Computed values

WC predicts that SrCa2Te3 (P-3m1, No. 164) has a V/N of 32.9 Å3/atom.